crystal, case, functional, remark, peak total electron-impact ionization cross section [Å²], electron energy at the peak of the ionization cross section [eV]
gaseous SiF(OH)3, name: fluorotrihydroxysilane, binary-encounter-Bethe (BEB) theory on Hartree-Fock orbitals with an ωB97M-V threshold, not checked against measurements, 8.08, 102